Computed values

amorphous Ga-Zn oxide (Ga:Zn = 1:1), O atom (bonded to 4 Zn; 3.37 Å from the defect) at an O vacancy (charge 0; the missing O was bonded to 1 Ga and 3 Zn; nearest metals Zn at 1.5 Å, Zn at 1.6 Å, Zn at 1.9 Å, Ga at 1.9 Å and Zn at 3.7 Å)
functional: r2SCAN
remark: such values missed their lab check; a learned potential made the glass
NQCC C_Q for ¹⁷O: -1.97 MHz
asymmetry parameter η of the electric field gradient tensor: 0.85

product complex of the gas-phase protolysis Rh(EtCp)(cod) + N2H4 → Rh(NH2NH)(cod) + EtCpH, singlet; EtCpH: 1-ethylcyclopentadiene, cod: 1,5-cyclooctadiene
functional: PW6B95-D3(BJ)//ωB97X-D3(BJ)
remark: not checked against measurements
H_rel (298 K, separated reactants as zero): 102.6 kJ mol⁻¹

amorphous phase of Ru48Ta12N40, melt-quenched, atoms at rest
functional: PBEsol + Kubo-Greenwood
remark: the same calculation in r2SCAN missed its lab check on glasses; some light atoms bonded to each other; a learned potential made the glass
residual resistivity: 196 μΩ-cm

amorphous SiO2 with a free OH density of 1.4 nm⁻², etch step (*O)Si(OH)3 + H2O(g) + H2O(g) → *OH + H2O(g) + Si(OH)4(g) (H2O breaking the last Si-O back bond, with a second H2O as the proton's relay; once the site has reacted with 2 H2O), at the Si that starts bonded to O at 1.62, O at 1.62, O at 1.63 and O at 1.64 Å, whose 1.64 Å bond breaks, 1.45 nm² cell
functional: r2SCAN+rVV10
remark: one patch of a glass that a learned potential made; one site of one small amorphous model; the surface is metastable, as it has a lower form
E_HOMO of the reacted slab (E_vac = 0, any gas product removed): -7.43 eV
E_LUMO − E_vac of the slab (after the step, any gaseous product desorbed): -1.77 eV
dipole moment change Δμz per cell (z pointing out of the surface, after minus before the step, any volatile product removed): 0.49 e Å

complex of one oxygen vacancy and 2 hydrogen atoms near the interface of amorphous Al2O3 with the β-Ga2O3(-201) substrate, 0.7 Å into the amorphous Al2O3 from interface 2
functional: HSE06
remark: one site in one model; shallow levels aren't counted; the passivant doesn't stay bonded at the defect; its depth differs with its charge
stable defect charge with Fermi energy at the valence band top of β-Ga2O3: 4 e
preferred charge state for Fermi level at CBM (β-Ga2O3): 2 e

bare monoclinic ZrO2(-111), ligand transfer O* + COCl2 → O-COCl* + Cl*, which hands Cl to a top Zr atom (originally bonded to 6 O), 1.33 nm² cell
functional: r2SCAN+rVV10
atomic charge of the reacting Zr atom at the transition state from Bader analysis: 2.66 e
atomic charge of the reacting O atom at the transition state from Bader analysis: -1.21 e
atomic charge of the reacting C atom at the transition state from Bader analysis: 1.41 e
atomic charge of the reacting Cl atom at the transition state from Bader analysis: -0.17 e

the aqueous cleavage of the Zn-O bond of Zn(OH)(H2O)2-OSn(OH)3 (a cluster model of an oxide of In, Ga, Zn or Sn, such as IGZO or ITO) by F⁻, 3 further explicit waters, etchant at 1 mol/L, a path on which the metal first binds the new group
functional: PBE0-D3(BJ)/SMD//B3LYP-D4
remark: this method missed its lab check; includes the metal's uptake of water; the metal may hold too few waters; forms with a further bridge, which can be much lower, were left out
G(reactant complex) − G(separated reactants) at 25 °C: -72.2 kJ mol⁻¹
free energy of the Zn–F bond-forming transition state TS1 relative to the isolated reactants at 25 °C: -55.8 kJ mol⁻¹

SiO2-covered GaN(1-100), O atom (bonded to 2 Si at 1.62 Å with an angle of 142°; 4.8 Å from the defect's centre; 4.1 Å into the amorphous SiO2 from the interface) at an O vacancy (charge 0; 5.5 Å into the amorphous SiO2 from the interface) in a stack
functional: HSE06 ΔSCF
remark: atoms' shifts narrowly missed their lab check; one small model of the interface
O 1s binding energy shift relative to the average inside the defect-free amorphous SiO2: -0.03 eV

step H2O2* + Cl* → OOH* + HCl* on Mo(110) with a preadsorbed Cl coverage of 8.9 nm⁻², 1.12 nm² cell
functional: rev-vdW-DF2
remark: this method missed its lab check on clean surfaces' barriers; an adsorbed state may be short-lived; only a state on top of the layer, and a chemisorbed one may have been missed; the saddle has no imaginary mode on a rigid slab; the layer rearranges into a higher form than its reference, and a lower one may exist; a reactant or product has no intact minimum
Ea relative to separately adsorbed reactants: 0.60 eV

As vacancy close to the interface between Al2O3 and the cation-terminated (001) surface of In0.5Ga0.5As, 7.9 Å into the In0.5Ga0.5As from interface 1, the upper cation-terminated (001) face of In0.5Ga0.5As against Al2O3, at a site bonded to 2 Ga + 2 In
functional: TASK
remark: one site in one model; one charge is only metastable; the defect moves or rebonds away from this site; not converged with the cell's size; the same calculation in HSE06 missed its lab check
(-1/-3) charge transition level above the VBM of In0.5Ga0.5As: 0.98 eV
(-2/-3) charge transition level above the VBM of In0.5Ga0.5As: 0.90 eV

Pca2₁ ZrO2 with Si on 3.12% and Ti on 3.12% of the cation sites, stress-free, one quasi-random Zr30SiTiO64 cell
functional: PBEsol
remark: the polar phase is strongly distorted; linear only in small fields
εr^S (static, mean): 36.8
static dielectric constant for E ∥ a (long axis), clamped cell: 21.6
ε22^S (static): 35.4
static dielectric tensor component ε33 at fixed strain, with 3 along the polar axis c: 53.3

cubic RuTi [Pm-3m], Li dopant on a Ti site (LiTi)
functional: optB86b-vdW on r2SCAN geometries
remark: not checked against measurements; may not be converged with the cell's size
dissolution energy of Li with elemental bulk Li and Ti as reference states: 1.38 eV

metathesis reaction WH2F4 + AlH3 → WH3F3 + AlH2F in the gas phase
functional: PBE0-D3(BJ)//ωB97X-D3(BJ)
remark: not checked against measurements
enthalpy of reaction at 298 K: -98.5 kJ mol⁻¹

wurtzite GaN [P63mc], O on N's site next to S on N's site, net spin 1 μB at charge +1 and 0 μB at charge 0
functional: DD-r2SCAN
remark: one charge is never the lowest (negative U); the pair isn't bound at some charges; such values missed their lab check
E_rel (q = +1, from the q = 0 geometry): 1.32 eV

Ti3AlC(001)/monoclinic HfO2(001)/Ti3AlC(001), Hf atom (bonded to 4 O at 1.96 to 2.47 Å, 1 Cl at 2.95 Å, 1 Al at 2.99 Å and 1 Ti at 3.24 Å; bonded to the added Cl; 2.6 Å into the monoclinic HfO2(001) from the electrode's outer plane) at Cl on O's site (2.2 Å into the monoclinic HfO2(001) from the electrode's outer plane) in a stack
functional: r2SCAN ΔSCF
remark: atoms' shifts narrowly missed their lab check; one small model of the interface; the stack's own moments are left out; a final state screened by an electron from the metal, up to 1 eV under the poorly screened one; the oxide's binding energies are probably too high
Fermi-referenced Hf 4f binding energy of the solid minus the vacuum-referenced value for HfF4 gas: -8.99 eV

free-standing (-111) slab of monoclinic (P21/c) HfO2 with 3 cation layers, with 4 H2O taken up on each face per 44 Å² cell
functional: r2SCAN+rVV10
remark: not checked against measurements; some molecules are loosely bound and turn easily; sensitive to the arrangement of H; the k-mesh can miss a band edge
depth of the bulk conduction band minimum below the mean vacuum level of the two faces: 0.93 eV

clean Si(111)-(2×2) with adatoms, reaction Si(SiH3)4(g) → Si(SiH3)3* + SiH3* (dissociative adsorption; Si(SiH3)3 goes to the Si adatom and SiH3 to the Si rest atom) at an adatom and the nearest rest atom (bare Si and bare Si), 1.54 nm² cell
functional: r2SCAN+rVV10
remark: not checked against measurements
adsorption energy before reaction (negative if bound): -0.58 eV
reaction energy relative to the separated reactants: -2.43 eV

the reaction Hf(N(CH3)2)2(NH3)(Cp)* → Hf(N(CH3)2)2(Cp)* + NH3* on Hf/N-terminated HfN(100)
functional: harmonic transition-state theory on optB88-vdW//rev-vdW-DF2
remark: the same calculation in rev-vdW-DF2 missed its lab check on barriers
log10 of the forward rate coefficient in s⁻¹ at 200 °C: 11.8
log10 of the forward rate coefficient in s⁻¹ at 300 °C: 12.2
log10 of the forward rate coefficient in s⁻¹ at 400 °C: 12.6
300 °C reverse rate constant per site at unit coverages, log10(k/s⁻¹): 2.9

amorphous InGaZnO4 generated with a cooling rate of 3 K/ps, O atom (bonded to 1 In, 1 Ga and 1 Zn; 2.51 Å from the defect) at an O vacancy holding two H (charge +2; as one H on metal and a hydroxyl; the missing O was bonded to 2 In and 2 Zn; nearest metals In at 2.1 Å, In at 2.1 Å, Zn at 2.2 Å, Zn at 2.5 Å and Ga at 3.4 Å)
functional: HSE06 on r2SCAN geometries
remark: such values missed their lab check; a learned potential made the glass
NQCC C_Q for ¹⁷O: 4.67 MHz

the reaction Si3H8* → SiH3SiH2SiH2* + H* on Ni-terminated δ-Ni2Si(100) (axes b < a < c) precovered with 5.7 CO per nm², 1.05 nm² cell
functional: RPBE//rev-vdW-DF2
remark: not checked against measurements; the layer rearranges into a higher form than its reference, and a lower one may exist; it may split as it lands
ΔrE for separately adsorbed species: -0.15 eV

cubic ZrN [Fm-3m], in compression along [110], other stresses relaxed
functional: r2SCAN
remark: past the first instability in r2SCAN
d_min(Zr–N) at peak stress (neighbor pairs of the unstrained lattice): 2.27 Å
maximum Zr–N bond length at peak stress (bonds as defined in the unstrained crystal): 2.35 Å

fcc Cu Σ5(310)[001] symmetric tilt grain boundary with substitutional Au, one Au atom per 0.20 nm² of boundary, pulled along its normal at 0 K with the lateral lattice held, 40-site bicrystal 3.6 Å across at its narrowest with boundaries 12 Å apart
functional: RPBE
remark: not checked against measurements; too small to tell from the scatter between runs
gain in theoretical tensile strength over the clean boundary (negative if weakened): 1.2 %

luzonite Ga3AlAs4 [P-43m], Pt on Al's site, an ordered alloy, with the pure elements as reservoirs
functional: HSE06
remark: a lower state may be missing; a hybrid suits this metal reservoir poorly; not checked against measurements
midgap formation energy: 2.24 eV
most stable charge state with the Fermi level at midgap: -1 e
E_f(q = 0, EF = E_VBM): 2.27 eV
E_f(q = -1, EF = E_VBM): 3.07 eV

gaseous GeH2Cl2, name: dichlorogermane
functional: G0W0@ωB97X-D3(BJ)//ωB97X-D3(BJ)
binding energy of occupied level 1 counted down from the HOMO, degenerate levels counted once: 11.8 eV
binding energy of occupied level 2 counted down from the HOMO, degenerate levels counted once: 12.2 eV
binding energy of occupied level 3 counted down from the HOMO, degenerate levels counted once: 14.0 eV
binding energy of occupied level 4 counted down from the HOMO, degenerate levels counted once: 14.0 eV
binding energy of occupied level 5 counted down from the HOMO, degenerate levels counted once: 14.4 eV
binding energy of occupied level 6 counted down from the HOMO, degenerate levels counted once: 19.0 eV